Relaxed structures from a DFT study of Ca on Al's site next to S on N's site in AlN (P63mc)

They can include metastable forms and reference structures, such as a clean host or a free molecule. Learned potentials proposed many of the starting structures, and made any amorphous part.

A periodic cell (Al149CaN149S, charge +2, net moment 2 μB), relaxed in DD-r2SCAN (23.6% exact exchange):
300
Lattice="15.468 0 0 -7.734 13.3956 0 0 0 14.8518" pbc="T T T"
Al 0.017 1.784 0
Al 3.094 1.791 0
Al 6.169 1.796 0.003
Al 9.191 1.898 0.039
Al 12.475 1.882 0.034
Al -1.524 4.489 -0.001
Al 1.554 4.461 -0.001
Al 4.636 4.462 0
Al 7.712 4.495 0.001
Al 10.829 4.491 0
Al -0.009 7.112 -0.001
Al 3.103 7.13 0
Al 6.197 7.123 0
Al 1.514 9.688 0.034
Al -1.568 9.809 0
Al -6.164 12.505 0
Al -3.131 12.506 0.001
Al -0.142 12.524 0.039
N 0.001 1.786 1.892
N 3.095 1.79 1.889
N 6.189 1.785 1.892
N 9.248 1.846 1.909
N 12.403 1.842 1.906
N -1.532 4.479 1.887
N 1.551 4.463 1.889
N 4.638 4.461 1.889
N 7.719 4.479 1.889
N 10.828 4.47 1.896
N -3.092 7.143 1.89
N -0.004 7.124 1.887
N 3.094 7.143 1.892
N 6.192 7.12 1.891
N 9.28 7.143 1.89
N -4.639 9.824 1.89
N -1.551 9.82 1.896
N 1.513 9.77 1.906
N 4.674 9.771 1.897
N 7.74 9.82 1.892
N -6.164 12.51 1.891
N -3.113 12.508 1.889
N -0.068 12.5 1.909
S 3.076 12.512 1.911
N 6.249 12.499 1.897
Al 1.554 0.897 2.478
Al 4.632 0.897 2.48
Al 7.718 0.902 2.514
Al 13.939 0.891 2.499
Al 0.009 3.574 2.477
Al 3.094 3.572 2.478
Al 6.179 3.577 2.48
Al 9.255 3.637 2.5
Al 12.401 3.632 2.496
Al 1.55 6.242 2.477
Al 4.641 6.243 2.478
Al -1.549 6.252 2.483
Al 7.736 6.255 2.483
Al 10.827 6.264 2.479
Al -3.105 8.924 2.479
Al -0.039 8.877 2.496
Al 3.104 8.915 2.499
Al 6.221 8.882 2.482
Al 9.288 8.926 2.476
Al -4.643 11.606 2.483
Al -1.616 11.599 2.5
Al 7.793 11.604 2.482
Al 10.827 1.192 2.606
Al 1.288 11.46 2.606
Al 4.891 11.464 2.579
N 1.548 0.893 4.366
N 4.64 0.892 4.367
N 7.737 0.891 4.395
N 10.827 0.937 4.434
N 13.918 0.893 4.385
N 0 3.573 4.365
N 3.094 3.572 4.366
N 6.187 3.572 4.367
N 9.278 3.58 4.382
N 12.377 3.58 4.379
N 4.641 6.25 4.366
N -1.548 6.252 4.368
N 1.546 6.25 4.365
N 7.736 6.252 4.369
N 10.828 6.253 4.366
N -3.096 8.929 4.366
N -0.005 8.924 4.379
N 3.092 8.933 4.385
N 6.192 8.924 4.371
N 9.283 8.929 4.364
N -4.64 11.607 4.369
N -1.555 11.608 4.382
N 1.508 11.588 4.434
N 4.67 11.592 4.418
N 7.741 11.608 4.371
Al 0.01 1.791 4.955
Al 3.092 1.789 4.954
Al 6.175 1.793 4.961
Al 9.261 1.808 5.007
Al 12.397 1.806 5.002
Al -1.537 4.471 4.961
Al 1.549 4.464 4.953
Al 4.637 4.464 4.954
Al 7.724 4.473 4.963
Al 10.828 4.477 4.964
Al -3.095 7.145 4.956
Al -0.001 7.132 4.961
Al 3.094 7.133 4.955
Al 6.188 7.137 4.957
Al 9.281 7.146 4.955
Al -4.642 9.821 4.955
Al -1.557 9.817 4.964
Al 1.54 9.794 5.002
Al 4.649 9.798 4.991
Al 7.741 9.819 4.955
Al -6.18 12.505 4.957
Al -3.106 12.506 4.963
Al -0.029 12.508 5.007
Al 3.093 12.502 4.955
Al 6.213 12.508 4.991
N 0.006 1.789 6.84
N 3.093 1.787 6.841
N 6.18 1.79 6.844
N -1.543 4.467 6.845
N 1.548 4.464 6.841
N 4.639 4.464 6.841
N 7.729 4.467 6.846
N 10.828 4.47 6.846
N -3.094 7.144 6.843
N 0 7.14 6.845
N 3.093 7.137 6.84
N 6.186 7.141 6.842
N 9.281 7.145 6.842
N -4.641 9.823 6.842
N -1.551 9.821 6.846
N 7.737 9.822 6.84
N -6.185 12.505 6.842
N -3.098 12.505 6.846
N 9.276 1.792 6.882
N 12.379 1.791 6.879
N 1.544 9.817 6.879
N 4.642 9.818 6.867
N -0.007 12.503 6.882
N 3.092 12.503 6.855
N 6.193 12.503 6.867
Al 1.55 0.894 7.428
Al 4.634 0.896 7.43
Al 7.716 0.903 7.435
Al 10.829 0.894 7.445
Al 13.938 0.898 7.432
Al 0.005 3.574 7.429
Al 3.093 3.572 7.427
Al 6.182 3.576 7.43
Al 9.278 3.592 7.433
Al 12.377 3.589 7.432
Al 1.548 6.246 7.429
Al 4.641 6.247 7.428
Al -1.548 6.252 7.429
Al 7.734 6.255 7.428
Al 10.827 6.258 7.43
Al -3.1 8.928 7.43
Al -0.014 8.919 7.432
Al 3.097 8.912 7.432
Al 6.199 8.923 7.43
Al 9.282 8.929 7.428
Al -4.644 11.607 7.428
Al -1.565 11.602 7.433
Al 1.546 11.608 7.445
Al 4.644 11.607 7.437
Al 7.746 11.603 7.43
N 1.549 0.893 9.317
N 4.637 0.894 9.319
N 7.717 0.902 9.313
N 13.937 0.898 9.31
N 0.002 3.573 9.318
N 3.093 3.572 9.317
N 6.184 3.574 9.319
N 9.279 3.59 9.315
N 12.376 3.589 9.314
N 1.547 6.248 9.318
N 4.641 6.249 9.317
N -1.549 6.252 9.316
N 7.735 6.254 9.315
N 10.827 6.256 9.318
N -3.098 8.928 9.318
N -0.014 8.92 9.314
N 3.097 8.914 9.31
N 6.198 8.924 9.312
N 9.282 8.93 9.317
N -4.643 11.607 9.315
N -1.564 11.602 9.315
N 4.641 11.609 9.339
N 7.744 11.603 9.312
N 10.828 0.893 9.361
N 1.547 11.609 9.361
Al 0.012 1.791 9.903
Al 3.092 1.788 9.901
Al 6.172 1.795 9.904
Al 9.252 1.81 9.862
Al 12.407 1.809 9.862
Al -1.539 4.472 9.897
Al 1.549 4.464 9.902
Al 4.637 4.465 9.901
Al 7.726 4.476 9.897
Al 10.828 4.477 9.898
Al -3.095 7.145 9.9
Al -0.002 7.134 9.897
Al 3.095 7.131 9.903
Al 6.188 7.14 9.898
Al 9.28 7.147 9.9
Al -4.643 9.822 9.9
Al -1.557 9.817 9.898
Al 1.543 9.784 9.862
Al 4.647 9.798 9.877
Al 7.739 9.82 9.901
Al -6.183 12.503 9.898
Al -3.107 12.504 9.897
Al -0.036 12.515 9.862
Al 3.104 12.496 9.909
Al 6.212 12.509 9.877
N 12.413 1.817 11.749
N 1.539 9.774 11.749
N 0.008 1.79 11.796
N 3.094 1.789 11.792
N 6.18 1.79 11.799
N 9.242 1.818 11.75
N -1.536 4.472 11.787
N 1.549 4.463 11.793
N 4.638 4.463 11.792
N 7.723 4.474 11.786
N 10.828 4.467 11.791
N -3.093 7.144 11.791
N 0 7.131 11.787
N 3.094 7.135 11.796
N 6.188 7.134 11.785
N 9.281 7.145 11.79
N -4.641 9.823 11.79
N -1.549 9.821 11.791
N 4.646 9.781 11.754
N 7.734 9.823 11.793
N -6.178 12.507 11.785
N -3.106 12.507 11.786
N -0.047 12.519 11.75
N 6.226 12.519 11.754
N 3.085 12.507 11.884
Al 10.83 1.003 12.171
Al 1.452 11.552 12.171
Al 4.759 11.541 12.312
Al 1.553 0.893 12.373
Al 4.632 0.894 12.372
Al 7.72 0.901 12.353
Al 13.937 0.895 12.362
Al 0.006 3.575 12.374
Al 3.094 3.572 12.374
Al 6.182 3.579 12.372
Al 9.267 3.604 12.358
Al 12.389 3.6 12.359
Al 1.548 6.244 12.374
Al 4.644 6.245 12.373
Al -1.549 6.252 12.368
Al 7.734 6.256 12.37
Al 10.826 6.259 12.373
Al -3.101 8.927 12.373
Al -0.017 8.904 12.359
Al 3.1 8.915 12.362
Al 6.201 8.909 12.374
Al 9.283 8.929 12.375
Al -4.645 11.607 12.37
Al -1.581 11.605 12.358
Al 7.759 11.608 12.374
N 10.828 1.319 14.12
N 1.177 11.396 14.12
N 4.876 11.473 14.159
N 1.554 0.893 14.267
N 4.643 0.892 14.268
N 7.754 0.881 14.271
N 13.916 0.884 14.27
N 0.002 3.57 14.269
N 3.096 3.571 14.265
N 6.189 3.57 14.268
N 9.265 3.623 14.255
N 12.389 3.617 14.256
N 4.643 6.245 14.267
N -1.552 6.254 14.259
N 1.549 6.25 14.269
N 7.74 6.253 14.26
N 10.828 6.259 14.265
N -3.101 8.926 14.265
N -0.031 8.895 14.256
N 3.098 8.939 14.27
N 6.221 8.882 14.264
N 9.289 8.925 14.265
N -4.639 11.603 14.26
N -1.599 11.598 14.255
N 7.793 11.605 14.264
Ca 3.034 12.537 14.295
Al -3.096 7.146 14.849
Al 9.281 7.148 14.849
Al -4.644 9.821 14.849
Al 4.697 9.786 14.843
Al 7.746 9.816 14.843
Al 6.248 12.472 14.843

A periodic cell (Al149CaN149S, charge +1, net moment 1 μB), relaxed in DD-r2SCAN (23.6% exact exchange):
300
Lattice="15.468 0 0 -7.734 13.3956 0 0 0 14.8518" pbc="T T T"
Al 0.002 1.8 0
Al 3.091 1.794 -0.001
Al -1.533 4.489 0.001
Al 1.549 4.464 0
Al 4.632 4.463 -0.001
Al 7.715 4.483 0
Al -0.014 7.12 0.001
Al 3.082 7.135 0
Al 6.198 7.109 0
Al 4.683 9.683 0.031
Al -6.152 12.511 0
Al -3.119 12.51 0
Al 6.33 12.535 0.031
N -0.002 1.787 1.893
N 3.089 1.792 1.89
N 6.181 1.789 1.893
N 9.249 1.845 1.896
N 12.404 1.848 1.898
N -1.529 4.483 1.893
N 1.549 4.464 1.89
N 4.633 4.465 1.89
N 7.712 4.483 1.892
N 10.825 4.474 1.893
N -3.094 7.144 1.891
N -0.007 7.12 1.893
N 3.091 7.145 1.893
N 6.19 7.124 1.889
N 9.277 7.145 1.891
N -4.643 9.826 1.891
N -1.555 9.821 1.893
N 1.508 9.767 1.898
N 4.676 9.766 1.905
N 7.738 9.821 1.896
N -6.169 12.51 1.889
N -3.121 12.512 1.892
N -0.067 12.5 1.896
S 3.105 12.496 1.948
N 6.254 12.5 1.905
Al 1.551 0.9 2.477
Al 4.633 0.9 2.476
Al 7.723 0.899 2.481
Al 13.925 0.909 2.497
Al 0.005 3.578 2.478
Al 3.091 3.573 2.477
Al 6.177 3.575 2.476
Al 9.252 3.625 2.479
Al 12.398 3.629 2.482
Al 1.544 6.244 2.478
Al 4.636 6.244 2.477
Al -1.551 6.253 2.483
Al 7.735 6.251 2.482
Al 10.826 6.26 2.475
Al -3.102 8.927 2.475
Al -0.037 8.881 2.482
Al 3.081 8.918 2.497
Al 6.226 8.876 2.496
Al 9.291 8.924 2.478
Al -4.64 11.608 2.482
Al -1.607 11.608 2.479
Al 7.8 11.603 2.496
Al 10.825 1.191 2.58
Al 1.287 11.462 2.58
Al 4.9 11.459 2.605
N 1.546 0.893 4.366
N 4.636 0.894 4.366
N 7.734 0.893 4.377
N 10.827 0.938 4.421
N 13.918 0.891 4.385
N -0.001 3.574 4.367
N 3.092 3.573 4.367
N 6.184 3.575 4.366
N 9.275 3.582 4.371
N 12.377 3.582 4.373
N -1.551 6.253 4.371
N 1.545 6.251 4.367
N 4.64 6.251 4.366
N 7.734 6.254 4.37
N 10.826 6.255 4.365
N -3.098 8.93 4.365
N -0.008 8.923 4.373
N 3.093 8.934 4.385
N 6.192 8.923 4.38
N 9.282 8.93 4.366
N -4.643 11.608 4.37
N -1.558 11.609 4.371
N 1.507 11.588 4.421
N 4.684 11.584 4.436
N 7.742 11.608 4.38
Al 3.091 12.504 4.939
Al 0.007 1.792 4.955
Al 3.093 1.789 4.953
Al 6.179 1.791 4.95
Al 9.259 1.806 4.987
Al 12.39 1.808 4.992
Al -1.542 4.472 4.958
Al 1.547 4.465 4.954
Al 4.637 4.464 4.953
Al 7.726 4.47 4.956
Al 10.825 4.474 4.955
Al -3.097 7.146 4.954
Al -0.004 7.137 4.958
Al 3.092 7.135 4.955
Al 6.188 7.132 4.961
Al 9.282 7.144 4.955
Al -4.64 9.822 4.955
Al -1.556 9.821 4.955
Al 1.535 9.799 4.992
Al 4.646 9.795 5.003
Al 7.743 9.818 4.963
Al -6.177 12.508 4.961
Al -3.102 12.507 4.956
Al -0.029 12.511 4.987
Al 6.215 12.511 5.003
N 0.005 1.79 6.84
N 3.092 1.788 6.841
N 6.181 1.79 6.837
N -1.545 4.467 6.843
N 1.547 4.465 6.842
N 4.638 4.465 6.841
N 7.73 4.466 6.842
N 10.826 4.469 6.84
N -3.095 7.145 6.842
N -0.001 7.141 6.843
N 3.092 7.138 6.84
N 6.186 7.139 6.845
N 9.28 7.144 6.842
N -4.641 9.824 6.842
N -1.551 9.822 6.84
N 7.738 9.821 6.845
N -6.184 12.506 6.845
N -3.097 12.505 6.842
N 3.094 12.502 6.84
N 9.275 1.791 6.865
N 12.378 1.792 6.868
N 1.543 9.817 6.868
N 4.642 9.816 6.879
N -0.008 12.505 6.865
N 6.194 12.505 6.879
Al 1.55 0.897 7.429
Al 4.637 0.896 7.427
Al 7.72 0.901 7.431
Al 10.825 0.893 7.435
Al 13.932 0.906 7.433
Al 0.002 3.576 7.429
Al 3.092 3.573 7.427
Al 6.183 3.573 7.427
Al 9.279 3.584 7.43
Al 12.374 3.586 7.431
Al 1.544 6.248 7.429
Al 4.638 6.246 7.429
Al 7.736 6.249 7.428
Al -1.549 6.252 7.428
Al 10.827 6.254 7.429
Al -3.096 8.929 7.429
Al -0.013 8.924 7.431
Al 3.088 8.914 7.433
Al 6.2 8.92 7.432
Al 9.286 8.927 7.43
Al -4.638 11.609 7.428
Al -1.559 11.605 7.43
Al 1.545 11.611 7.435
Al 4.636 11.612 7.443
Al 7.749 11.604 7.432
N 1.548 0.895 9.318
N 4.637 0.895 9.315
N 7.721 0.9 9.307
N 10.826 0.89 9.336
N 13.933 0.905 9.309
N 0.001 3.575 9.317
N 3.092 3.573 9.317
N 6.184 3.574 9.315
N 9.28 3.584 9.31
N 12.373 3.585 9.312
N 1.545 6.249 9.317
N 4.639 6.249 9.318
N -1.55 6.253 9.314
N 7.736 6.25 9.315
N 10.827 6.253 9.317
N -3.095 8.929 9.317
N -0.012 8.925 9.312
N 3.089 8.914 9.309
N 6.202 8.92 9.313
N 9.285 8.928 9.318
N -4.639 11.608 9.315
N -1.558 11.604 9.31
N 1.548 11.612 9.336
N 7.75 11.602 9.313
N 4.638 11.61 9.356
Al 0.008 1.794 9.905
Al 3.094 1.788 9.902
Al 6.179 1.79 9.904
Al 9.261 1.8 9.878
Al 12.387 1.801 9.879
Al -1.545 4.47 9.9
Al 1.547 4.465 9.902
Al 4.638 4.463 9.902
Al 7.73 4.466 9.899
Al 10.826 4.47 9.903
Al -3.095 7.145 9.901
Al -0.004 7.14 9.9
Al 3.09 7.133 9.905
Al 6.19 7.132 9.898
Al 9.282 7.142 9.901
Al -4.638 9.823 9.901
Al -1.552 9.822 9.903
Al 1.54 9.804 9.879
Al 4.643 9.788 9.861
Al 7.743 9.818 9.898
Al -6.176 12.506 9.898
Al -3.097 12.505 9.899
Al -0.022 12.512 9.878
Al 3.083 12.509 9.93
Al 6.219 12.518 9.861
N 4.65 9.771 11.745
N 6.238 12.52 11.745
N 0.006 1.791 11.797
N 3.092 1.79 11.792
N 6.177 1.791 11.794
N 9.245 1.812 11.751
N 12.406 1.813 11.754
N -1.54 4.472 11.786
N 1.547 4.465 11.792
N 4.636 4.465 11.792
N 7.724 4.47 11.786
N 10.825 4.466 11.794
N -3.095 7.145 11.791
N -0.003 7.134 11.786
N 3.092 7.136 11.797
N 6.188 7.129 11.786
N 9.28 7.144 11.791
N -4.64 9.824 11.791
N -1.549 9.824 11.794
N 1.539 9.782 11.754
N 7.737 9.821 11.791
N -6.174 12.509 11.786
N -3.103 12.509 11.786
N -0.041 12.52 11.751
N 3.104 12.496 11.883
Al 4.735 11.555 12.171
Al 10.822 1.017 12.319
Al 1.436 11.552 12.319
Al 1.551 0.897 12.374
Al 4.636 0.895 12.376
Al 7.725 0.898 12.369
Al 13.926 0.903 12.36
Al 0.001 3.579 12.374
Al 3.092 3.573 12.374
Al 6.182 3.575 12.376
Al 9.268 3.589 12.377
Al 12.383 3.593 12.376
Al 1.541 6.247 12.374
Al 4.639 6.245 12.374
Al 7.737 6.247 12.371
Al -1.549 6.252 12.374
Al 10.828 6.253 12.377
Al -3.096 8.929 12.377
Al -0.013 8.912 12.376
Al 3.087 8.921 12.36
Al 6.204 8.903 12.358
Al 9.288 8.926 12.375
Al -4.636 11.609 12.371
Al -1.568 11.612 12.377
Al 7.766 11.608 12.358
N 5.048 11.374 14.108
N 10.823 1.199 14.155
N 1.28 11.46 14.155
N 1.542 0.896 14.27
N 4.631 0.899 14.269
N 7.732 0.894 14.27
N 13.906 0.888 14.27
N 0.001 3.576 14.268
N 3.089 3.574 14.265
N 6.177 3.577 14.269
N 9.249 3.63 14.265
N 12.402 3.633 14.264
N 1.544 6.248 14.268
N -1.551 6.254 14.262
N 4.635 6.253 14.27
N 7.736 6.256 14.261
N 10.826 6.261 14.266
N -3.103 8.926 14.266
N -0.039 8.875 14.264
N 3.09 8.946 14.27
N 6.225 8.886 14.255
N 9.289 8.926 14.266
N -4.644 11.606 14.261
N -1.614 11.608 14.265
N 7.791 11.598 14.255
Ca 3.177 12.454 14.337
Al 6.182 1.789 14.85
Al 9.266 1.847 14.837
Al 12.372 1.863 14.842
Al 10.824 4.477 14.842
Al -3.095 7.145 14.848
Al 9.283 7.142 14.848
Al -4.638 9.823 14.848
Al -1.56 9.82 14.842
Al 1.478 9.787 14.842
Al 7.756 9.81 14.85
Al -0.061 12.485 14.837

A periodic cell (Al149CaN149S), relaxed in DD-r2SCAN (23.6% exact exchange):
300
Lattice="15.468 0 0 -7.734 13.3956 0 0 0 14.8518" pbc="T T T"
Al -0.004 1.784 0
Al 3.081 1.77 0.002
Al 6.197 1.77 0.002
Al 9.282 1.784 0
Al -1.552 4.465 0
Al 10.83 4.465 0
Al -3.095 7.144 -0.001
Al -0.021 7.143 0.002
Al 9.299 7.143 0.002
Al -4.639 9.825 0.002
Al -1.55 9.825 0.002
Al 1.537 9.842 0.002
Al 7.741 9.842 0.002
Al -6.189 12.503 -0.001
Al -3.095 12.5 0.002
Al -0.001 12.503 -0.001
Al 3.091 12.506 0
Al 6.187 12.506 0
N 4.639 4.105 1.765
N 2.78 7.325 1.765
N 6.498 7.325 1.765
N 3.056 1.716 1.889
N 6.222 1.716 1.889
N -0.009 1.785 1.893
N 9.287 1.785 1.893
N 12.373 1.786 1.889
N -1.553 4.46 1.893
N 1.551 4.469 1.894
N 7.727 4.469 1.894
N 10.831 4.46 1.893
N -3.095 7.147 1.887
N -0.081 7.148 1.889
N 9.359 7.148 1.889
N -4.633 9.829 1.891
N -1.557 9.829 1.891
N 4.639 9.817 1.894
N 1.503 9.89 1.889
N 7.775 9.89 1.889
N -6.187 12.502 1.887
N -3.095 12.492 1.891
N -0.003 12.502 1.887
N 3.095 12.51 1.893
N 6.183 12.51 1.893
Ca 4.639 6.251 2
Al 1.524 0.871 2.476
Al 4.639 0.882 2.463
Al 7.754 0.871 2.476
Al 10.832 0.897 2.475
Al 13.914 0.897 2.475
Al 3.081 3.496 2.457
Al 6.197 3.496 2.457
Al -0.002 3.572 2.473
Al 9.28 3.572 2.473
Al 12.373 3.565 2.475
Al -1.578 6.244 2.476
Al 10.856 6.244 2.476
Al 1.474 6.28 2.457
Al 7.804 6.28 2.457
Al -3.095 8.929 2.471
Al -0.011 8.936 2.463
Al 9.289 8.936 2.463
Al 3.032 8.979 2.457
Al 6.246 8.979 2.457
Al -4.643 11.61 2.471
Al -1.547 11.61 2.471
Al 1.537 11.639 2.476
Al 4.639 11.61 2.473
Al 7.741 11.639 2.476
N 1.524 0.875 4.37
N 4.639 0.885 4.369
N 7.754 0.875 4.37
N 10.832 0.896 4.367
N 13.914 0.896 4.367
N 3.06 3.509 4.371
N 6.218 3.509 4.371
N -0.005 3.57 4.369
N 9.283 3.57 4.369
N 12.373 3.566 4.367
N -1.574 6.242 4.37
N 10.852 6.242 4.37
N 1.474 6.255 4.371
N 7.804 6.255 4.371
N -3.095 8.929 4.367
N -0.008 8.935 4.369
N 9.287 8.935 4.369
N 3.053 8.991 4.371
N 6.225 8.991 4.371
N -4.643 11.611 4.367
N -1.546 11.611 4.367
N 1.541 11.637 4.37
N 4.639 11.614 4.369
N 7.737 11.637 4.37
S 4.639 6.251 4.46
Al -4.634 9.828 4.949
Al -1.555 9.828 4.949
Al -3.095 12.494 4.949
Al 3.064 1.732 4.954
Al 6.214 1.732 4.954
Al -0.009 1.784 4.951
Al 9.287 1.784 4.951
Al 12.373 1.786 4.953
Al -1.554 4.46 4.951
Al 1.538 4.461 4.954
Al 7.74 4.461 4.954
Al 10.832 4.46 4.951
Al -3.095 7.146 4.958
Al -0.062 7.148 4.954
Al 9.34 7.148 4.954
Al 4.639 9.832 4.954
Al 1.512 9.875 4.954
Al 7.766 9.875 4.954
Al -6.187 12.502 4.958
Al -0.003 12.502 4.958
Al 3.095 12.511 4.951
Al 6.183 12.511 4.951
Al 4.639 4.161 5.054
Al 2.829 7.297 5.053
Al 6.449 7.297 5.054
N -0.003 1.785 6.842
N 3.088 1.775 6.847
N 6.19 1.775 6.847
N 9.281 1.785 6.842
N 12.373 1.786 6.843
N -1.55 4.465 6.842
N 10.828 4.465 6.842
N -3.095 7.148 6.846
N -0.014 7.146 6.847
N 9.292 7.146 6.847
N -4.638 9.826 6.84
N -1.551 9.826 6.84
N 1.538 9.833 6.847
N 7.74 9.833 6.847
N -6.186 12.501 6.846
N -3.095 12.499 6.84
N -0.004 12.501 6.846
N 3.092 12.505 6.842
N 6.186 12.505 6.842
N 4.639 4.412 6.898
N 1.547 4.466 6.852
N 7.731 4.466 6.852
N 3.046 7.171 6.898
N 6.232 7.171 6.898
N 4.639 9.822 6.852
Al 1.539 0.887 7.431
Al 4.639 0.885 7.429
Al 7.739 0.888 7.432
Al 10.828 0.894 7.428
Al 13.918 0.894 7.428
Al -0.007 3.569 7.425
Al 9.286 3.569 7.425
Al 12.373 3.57 7.428
Al -1.556 6.249 7.432
Al 10.834 6.249 7.432
Al 4.639 6.251 7.398
Al -3.095 8.933 7.429
Al -0.009 8.935 7.429
Al 9.287 8.935 7.429
Al -4.64 11.609 7.429
Al -1.55 11.609 7.429
Al 1.544 11.618 7.432
Al 4.639 11.617 7.425
Al 7.734 11.618 7.432
Al 3.073 3.552 7.463
Al 6.205 3.552 7.463
Al 1.518 6.245 7.463
Al 7.76 6.245 7.463
Al 3.084 8.958 7.463
Al 6.194 8.958 7.463
N 1.542 0.892 9.317
N 4.639 0.889 9.315
N 7.736 0.892 9.317
N 10.827 0.894 9.317
N 13.919 0.894 9.316
N -0.007 3.569 9.312
N 3.086 3.567 9.34
N 6.192 3.567 9.34
N 9.285 3.569 9.312
N 12.373 3.571 9.317
N -1.551 6.249 9.317
N 1.538 6.249 9.34
N 7.74 6.249 9.34
N 10.829 6.249 9.317
N 4.639 6.252 9.301
N -3.095 8.931 9.318
N -0.005 8.933 9.315
N 3.09 8.939 9.34
N 6.188 8.939 9.34
N 9.283 8.933 9.315
N -4.641 11.609 9.317
N -1.549 11.609 9.318
N 1.546 11.614 9.317
N 4.639 11.616 9.312
N 7.732 11.614 9.317
Al -0.004 1.785 9.903
Al 3.091 1.774 9.905
Al 6.187 1.775 9.905
Al 9.282 1.785 9.903
Al 12.373 1.786 9.903
Al -1.55 4.464 9.903
Al 1.533 4.458 9.906
Al 4.639 4.47 9.908
Al 7.745 4.459 9.907
Al 10.828 4.464 9.903
Al -3.095 7.146 9.903
Al -0.012 7.15 9.905
Al 3.096 7.142 9.908
Al 6.182 7.142 9.908
Al 9.29 7.15 9.905
Al -4.64 9.825 9.905
Al -1.55 9.825 9.905
Al 1.536 9.83 9.905
Al 4.639 9.837 9.906
Al 7.742 9.83 9.905
Al -6.188 12.502 9.903
Al -3.095 12.5 9.905
Al -0.002 12.502 9.903
Al 3.093 12.506 9.903
Al 6.185 12.506 9.903
N -0.003 1.785 11.791
N 3.092 1.773 11.785
N 6.186 1.773 11.785
N 9.281 1.785 11.791
N 12.373 1.786 11.792
N -1.55 4.464 11.791
N 1.533 4.458 11.78
N 4.639 4.47 11.807
N 7.745 4.458 11.78
N 10.828 4.464 11.791
N -3.095 7.146 11.789
N 3.097 7.142 11.807
N 6.182 7.142 11.807
N -0.013 7.151 11.785
N 9.291 7.151 11.785
N -4.64 9.825 11.793
N -1.55 9.825 11.793
N 1.534 9.83 11.785
N 4.639 9.838 11.78
N 7.744 9.83 11.785
N -6.187 12.502 11.789
N -3.095 12.501 11.793
N -0.003 12.502 11.789
N 3.092 12.505 11.791
N 6.186 12.505 11.791
Al 1.543 0.89 12.376
Al 4.639 0.89 12.38
Al 7.736 0.89 12.376
Al 10.827 0.894 12.378
Al 13.919 0.894 12.378
Al -0.007 3.569 12.381
Al 3.077 3.561 12.352
Al 6.201 3.561 12.352
Al 9.285 3.569 12.381
Al 12.373 3.572 12.378
Al 1.528 6.244 12.352
Al 7.75 6.244 12.352
Al -1.552 6.251 12.376
Al 4.639 6.252 12.424
Al 10.83 6.251 12.376
Al -3.095 8.931 12.378
Al -0.004 8.932 12.38
Al 3.09 8.95 12.352
Al 6.188 8.95 12.352
Al 9.283 8.932 12.38
Al -4.642 11.61 12.378
Al -1.548 11.61 12.378
Al 1.544 11.614 12.376
Al 4.639 11.616 12.381
Al 7.734 11.614 12.376
N 3.056 3.543 14.223
N 6.222 3.543 14.223
N 1.502 6.235 14.223
N 7.777 6.235 14.223
N 3.085 8.977 14.223
N 6.193 8.977 14.223
N 1.536 0.886 14.26
N 4.639 0.891 14.269
N 7.742 0.886 14.26
N 10.828 0.895 14.267
N 13.918 0.894 14.267
N -0.009 3.568 14.27
N 9.287 3.568 14.27
N 12.373 3.57 14.267
N -1.559 6.247 14.26
N 10.837 6.247 14.26
N -3.095 8.931 14.267
N -0.003 8.932 14.269
N 9.281 8.932 14.269
N -4.642 11.61 14.267
N -1.548 11.61 14.267
N 1.544 11.621 14.26
N 4.639 11.619 14.27
N 7.734 11.621 14.26
N 4.639 6.252 14.357
Al 4.639 4.345 14.791
Al 1.542 4.463 14.842
Al 7.736 4.463 14.842
Al 2.988 7.205 14.791
Al 6.29 7.205 14.791
Al 4.639 9.828 14.842
Al 12.373 1.786 14.85
